DFT results

TaNbSe2S2 in Cm, (1,1) superlattice by r2SCAN+rVV10 → density of states within about 0.4 eV of the Fermi energy 0.487 states/eV per atom